Calculated properties

- CsHS2O6F2 (C2/c), holes: r2SCAN+SOC (remark: The holes are so heavy that they may hop rather than move in bands, which the calculation assumes) Seebeck coefficient at 600 K (doping 1e+18 per cm³) 780 μV/K, Seebeck coefficient at 600 K (doping 1e+19 per cm³) 582 μV/K, Seebeck coefficient at 600 K (doping 1e+20 per cm³) 382 μV/K, Seebeck coefficient at 600 K (doping 1e+21 per cm³) 178 μV/K
- CaPtGe$_2$ (No. 71), mobile electrons: r2SCAN+SOC (remark: The undoped crystal's own electrons and holes change the coefficient by 10 μV/K or more up to 10²⁰ per cm³ at 300 K, up to 10²¹ at 600 K and up to 10²¹ at 900 K, and the second set's often at heavier doping and lower temperature too. Those values hang on the overlap, and on giving electrons and holes the same relaxation time. HSE06 gives these bands no gap) Seebeck coefficient at 600 K (doping 1e+18 per cm³) -11 μV/K, Seebeck coefficient at 600 K (doping 1e+19 per cm³) -11 μV/K, Seebeck coefficient at 600 K (doping 1e+20 per cm³) -11 μV/K, Seebeck coefficient at 600 K (doping 1e+21 per cm³) -7 μV/K
- Bi$_2$GeSe$_4$ (No. 166), mobile electrons: r2SCAN+SOC (remark: The undoped crystal's own electrons and holes change the coefficient by 10 μV/K or more up to 10¹⁹ per cm³ at 600 K and up to 10¹⁹ at 900 K, and the second set's often at heavier doping and lower temperature too. Those values, of which some even have their sign reversed, hang on the gap, and on giving electrons and holes the same relaxation time. r2SCAN usually makes a gap too narrow. HSE06 gives these bands a gap of 0.33 eV) Seebeck coefficient at 600 K (doping 1e+18 per cm³) -61 μV/K, Seebeck coefficient at 600 K (doping 1e+19 per cm³) -196 μV/K, Seebeck coefficient at 600 K (doping 1e+20 per cm³) -99 μV/K
- Ag$_3$Sc(AsO$_4$)$_2$ (No. 12), mobile electrons: HSE06+SOC Seebeck coefficient at 600 K (doping 1e+18 per cm³) -465 μV/K, Seebeck coefficient at 600 K (doping 1e+19 per cm³) -270 μV/K, Seebeck coefficient at 600 K (doping 1e+20 per cm³) -104 μV/K
- ordered In$_{0.875}$Al$_{0.125}$Sb (No. 216), mobile electrons: r2SCAN+SOC (remark: The undoped crystal's own electrons and holes change the coefficient by 10 μV/K or more up to 10¹⁸ per cm³ at 600 K and up to 10¹⁸ at 900 K, and the second set's often at heavier doping and lower temperature too. Those values hang on the gap, and on giving electrons and holes the same relaxation time. r2SCAN usually makes a gap too narrow. HSE06 gives these bands a gap of 0.38 eV) Seebeck coefficient at 600 K (doping 1e+18 per cm³) -119 μV/K, Seebeck coefficient at 600 K (doping 1e+19 per cm³) -86 μV/K
- AgHg$_2$AlSe$_4$ (No. 121), positive charge carriers (holes): HSE06+SOC Seebeck coefficient at 600 K (doping 1e+18 per cm³) 684 μV/K, Seebeck coefficient at 600 K (doping 1e+19 per cm³) 486 μV/K, Seebeck coefficient at 600 K (doping 1e+20 per cm³) 294 μV/K, Seebeck coefficient at 600 K (doping 1e+21 per cm³) 134 μV/K
- Sr$_4$SnO$_6$ (No. 167), mobile electrons: HSE06+SOC Seebeck coefficient at 600 K (doping 1e+18 per cm³) -451 μV/K, Seebeck coefficient at 600 K (doping 1e+19 per cm³) -257 μV/K, Seebeck coefficient at 600 K (doping 1e+20 per cm³) -96 μV/K
- cubic ZrO2 (Fm-3m), electrons: r2SCAN+SOC Seebeck coefficient at 600 K (doping 1e+18 per cm³) -654 μV/K, Seebeck coefficient at 600 K (doping 1e+19 per cm³) -457 μV/K, Seebeck coefficient at 600 K (doping 1e+20 per cm³) -263 μV/K, Seebeck coefficient at 600 K (doping 1e+21 per cm³) -111 μV/K
- BiSbTe$_2$S (No. 160), mobile electrons: r2SCAN+SOC (remark: The undoped crystal's own electrons and holes change the coefficient by 10 μV/K or more up to 10¹⁸ per cm³ at 300 K, up to 10¹⁹ at 600 K and up to 10¹⁹ at 900 K, and the second set's often at heavier doping and lower temperature too. Those values hang on the gap, and on giving electrons and holes the same relaxation time. r2SCAN usually makes a gap too narrow. HSE06 gives these bands a gap of 0.05 eV) Seebeck coefficient at 600 K (doping 1e+18 per cm³) -72 μV/K, Seebeck coefficient at 600 K (doping 1e+19 per cm³) -165 μV/K, Seebeck coefficient at 600 K (doping 1e+20 per cm³) -88 μV/K
- Tm(OH)$_2$Cl (No. 11), positive charge carriers (holes): HSE06 Seebeck coefficient at 600 K (doping 1e+18 per cm³) 693 μV/K, Seebeck coefficient at 600 K (doping 1e+19 per cm³) 495 μV/K, Seebeck coefficient at 600 K (doping 1e+20 per cm³) 301 μV/K, Seebeck coefficient at 600 K (doping 1e+21 per cm³) 136 μV/K
- Cu$_3$PSe$_3$S (No. 8), positive charge carriers (holes): r2SCAN+SOC (remark: The undoped crystal's own electrons and holes change the coefficient by 10 μV/K or more up to 10¹⁹ per cm³ at 600 K and up to 10²⁰ at 900 K, and the second set's often at heavier doping and lower temperature too. Those values, of which some even have their sign reversed, hang on the gap, and on giving electrons and holes the same relaxation time. r2SCAN usually makes a gap too narrow. HSE06 gives these bands a gap of 1.10 eV) Seebeck coefficient at 600 K (doping 1e+18 per cm³) 202 μV/K, Seebeck coefficient at 600 K (doping 1e+19 per cm³) 457 μV/K, Seebeck coefficient at 600 K (doping 1e+20 per cm³) 288 μV/K, Seebeck coefficient at 600 K (doping 1e+21 per cm³) 142 μV/K
- ZnCrO$_4$ (No. 63), mobile electrons: r2SCAN+SOC Seebeck coefficient at 600 K (doping 1e+18 per cm³) -742 μV/K, Seebeck coefficient at 600 K (doping 1e+19 per cm³) -544 μV/K, Seebeck coefficient at 600 K (doping 1e+20 per cm³) -349 μV/K, Seebeck coefficient at 600 K (doping 1e+21 per cm³) -172 μV/K
- Mg$_2$ZnP$_2$ (No. 156), mobile electrons: r2SCAN+SOC Seebeck coefficient at 600 K (doping 1e+18 per cm³) -590 μV/K, Seebeck coefficient at 600 K (doping 1e+19 per cm³) -392 μV/K, Seebeck coefficient at 600 K (doping 1e+20 per cm³) -206 μV/K, Seebeck coefficient at 600 K (doping 1e+21 per cm³) -81 μV/K
- Cs$_2$HgO$_2$ (No. 139), positive charge carriers (holes): HSE06+SOC Seebeck coefficient at 600 K (doping 1e+18 per cm³) 782 μV/K, Seebeck coefficient at 600 K (doping 1e+19 per cm³) 584 μV/K, Seebeck coefficient at 600 K (doping 1e+20 per cm³) 387 μV/K, Seebeck coefficient at 600 K (doping 1e+21 per cm³) 196 μV/K
- layered α-LiAlO$_2$, positive charge carriers (holes): r2SCAN+SOC Seebeck coefficient at 600 K (doping 1e+18 per cm³) 801 μV/K, Seebeck coefficient at 600 K (doping 1e+19 per cm³) 603 μV/K, Seebeck coefficient at 600 K (doping 1e+20 per cm³) 405 μV/K, Seebeck coefficient at 600 K (doping 1e+21 per cm³) 212 μV/K
- Ca$_2$ScNbO$_6$ (No. 14), positive charge carriers (holes): HSE06+SOC Seebeck coefficient at 600 K (doping 1e+18 per cm³) 862 μV/K, Seebeck coefficient at 600 K (doping 1e+19 per cm³) 664 μV/K, Seebeck coefficient at 600 K (doping 1e+20 per cm³) 466 μV/K, Seebeck coefficient at 600 K (doping 1e+21 per cm³) 274 μV/K